Calculated properties

crystal	symmetry	case	theory	remark	result
monoclinic zirconia	-	Tc(Zr) center, net spin moment: 3 μB for charge 0, 2 μB for charge -1	DD-r2SCAN	such values missed their lab check	emission linewidth at 0 K for electron capture by the 0 charge state 0.54 eV
carbon	#227	V(C)-Sn(C), net spin moment: 2 μB for charge 0, 1 μB for charge -1	HSE06	such values missed their lab check	emission linewidth at 0 K for electron capture by the 0 charge state 0.15 eV; emission FWHM at 0 K for hole capture in charge state -1 0.15 eV
argutite (germanium dioxide)	-	Hg(Ge) center, net spin moment: 1 μB for charge +1, 2 μB for charge 0	DD-r2SCAN	such values missed their lab check	emission linewidth at 0 K for electron capture by the +1 charge state 0.67 eV
silicon	-	Se(Si)-Al(Si), net spin moment: 0 μB for charge +1, 1 μB for charge 0	r2SCAN	such values missed their lab check	emission linewidth at 0 K for electron capture by the +1 charge state 0.06 eV; emission FWHM at 0 K for hole capture in charge state 0 0.07 eV
zinc-blende GaAs	F-43m	interstitial N, net spin 1 μB at charge 0 and 0 μB at charge -1	r2SCAN	such values missed their lab check	emission FWHM at 0 K for hole capture in charge state -1 0.14 eV
IGZO	#10	O(i)-O(i), cation-ordered cell, M = 1 μB at charge -1, M = 0 μB at charge -2	DD-r2SCAN	one charge is never the lowest (negative U); the pair isn't bound at some charges; such values missed their lab check	emission FWHM at 0 K for hole capture in charge state -2 0.48 eV
ordered Hf0.5Zr0.5O2	#7	N(O) center, O position, neighbour shell 2 Hf + 2 Zr averaging 2.19 Å, spin moment 1 μB at q = 0, 0 μB at q = -1, metastable at q = 0	r2SCAN	one charge is never the lowest (negative U); such values missed their lab check	emission linewidth at 0 K for electron capture by the 0 charge state 0.52 eV
wurtzite AlN	P63mc	Cl on N's site, net spin 0 μB at charge 0 and 1 μB at charge -1	HISS	such values missed their lab check	emission FWHM at 0 K for hole capture in charge state -1 0.56 eV
cubic yttrium oxide	-	Ti(Y) center, Y site with O coordination number 6 and average bond distance 2.28 Å, supercell moment 0 μB for charge +1, 1 μB for charge 0	DD-r2SCAN	such values missed their lab check	emission linewidth at 0 K for electron capture by the +1 charge state 0.68 eV
cubic calcium fluoride	-	La(Ca) center, net spin moment: 0 μB for charge -1, 1 μB for charge -2	HSE06	a lower electronic state was found; such values missed their lab check	emission FWHM at 0 K for hole capture in charge state -2 0.56 eV
A-lanthanum oxide	-	vanadium replacing La, net spin moment: 0 μB for charge +2, 1 μB for charge +1	HSE06	such values missed their lab check	emission linewidth at 0 K for electron capture by the +2 charge state 0.54 eV
gallium nitride	-	V(Ga)-In(Ga), spin-polarized, total moment 2 μB at charge state -1 and 1 μB at charge state -2, not the lowest-energy structure but a metastable one at charge state -2	HISS	such values missed their lab check	emission linewidth at 0 K for electron capture by the -1 charge state 0.45 eV; emission FWHM at 0 K for hole capture in charge state -2 0.43 eV
4H-silicon carbide	-	V(Si)-P(Si), one Si(h) and one Si(k) site, total magnetic moment 3 μB in charge state 0 and 2 μB in charge state -1, metastable configuration for charge 0	DD-r2SCAN	such values missed their lab check	emission linewidth at 0 K for electron capture by the 0 charge state 0.32 eV; emission FWHM at 0 K for hole capture in charge state -1 0.38 eV
monoclinic HfO2	P21/c	vacancy of Hf next to a vacancy of O, on the O site with 3 Hf neighbours at a mean 2.08 Å, net spin 0 μB at charge -2 and 1 μB at charge -3, in a metastable form at charge -3	HISS	the host also self-traps holes; such values missed their lab check	emission FWHM at 0 K for hole capture in charge state -3 0.56 eV
beta-silicon nitride	#176	V(N)-C(Si), nitrogen site having 3 silicon neighbours, mean distance 1.74 Å, excess of spin-up over spin-down worth 1 μB at charge 0 and 0 μB at charge -1, charge 0 relaxed to a metastable form	DD-r2SCAN	such values missed their lab check	emission linewidth at 0 K for electron capture by the 0 charge state 0.63 eV; emission FWHM at 0 K for hole capture in charge state -1 0.77 eV
alpha-alumina	-	Te(O) center, spin-polarized, total moment 1 μB at charge state +3 and 0 μB at charge state +2, not the lowest-energy structure but a metastable one at charge state +3	r2SCAN	one charge is never the lowest (negative U); such values missed their lab check	emission linewidth at 0 K for electron capture by the +3 charge state 0.68 eV
2H-molybdenum disulfide	-	Cl(S) center, net spin moment: 0 μB for charge +1, 1 μB for charge 0	DD-r2SCAN	such values missed their lab check	emission linewidth at 0 K for electron capture by the +1 charge state 0.10 eV; emission FWHM at 0 K for hole capture in charge state 0 0.21 eV
anatase titanium dioxide	#141	N(O) center, spin-polarized, total moment 1 μB at charge state +2 and 0 μB at charge state +1, not the lowest-energy structure but a metastable one at charge state +1	HISS	one charge is never the lowest (negative U); it has rearranged away from the named sites; a lower electronic state was found; one vibration describes it poorly; the host also self-traps holes; such values missed their lab check	emission FWHM at 0 K for hole capture in charge state +1 0.54 eV
sphalerite (zinc sulfide)	-	Ni(Zn) center, net spin moment: 2 μB for charge 0, 1 μB for charge -1	DD-r2SCAN	such values missed their lab check	emission linewidth at 0 K for electron capture by the 0 charge state 0.20 eV; emission FWHM at 0 K for hole capture in charge state -1 0.20 eV
gallium phosphide	-	H(i) center, spin-polarized, total moment 0 μB at charge state +1 and 1 μB at charge state 0, not the lowest-energy structure but a metastable one at charge state +1	DD-r2SCAN	one charge is never the lowest (negative U); such values missed their lab check	emission linewidth at 0 K for electron capture by the +1 charge state 0.19 eV; emission FWHM at 0 K for hole capture in charge state 0 0.19 eV
β-gallium oxide	#12	V(O)-Hf(Ga), Ga site: 6-fold O coordination, mean distance 2.00 Å, O site: 3-fold Ga coordination, mean distance 1.87 Å, net moment 1 μB (q = +2) and 0 μB (q = +1), metastable geometry for q = +2	HSE06	one charge is never the lowest (negative U); the pair isn't bound at some charges; such values missed their lab check	emission linewidth at 0 K for electron capture by the +2 charge state 0.53 eV
germanium	-	Pd(Ge) center, net spin moment: 0 μB for charge 0, 1 μB for charge -1	HISS	the spin is unsure; such values missed their lab check	emission linewidth at 0 K for electron capture by the 0 charge state 0.07 eV
zinc oxide	-	Sb(Zn) center, net spin moment: 1 μB for charge +2, 0 μB for charge +1	HISS	one charge is never the lowest (negative U); such values missed their lab check	emission linewidth at 0 K for electron capture by the +2 charge state 0.33 eV; emission FWHM at 0 K for hole capture in charge state +1 0.42 eV
rhombohedral LaAlO3	R-3c	Fe on Al's site, net spin 4 μB at charge +1 and 5 μB at charge 0	HSE06	such values missed their lab check	emission linewidth at 0 K for electron capture by the +1 charge state 0.63 eV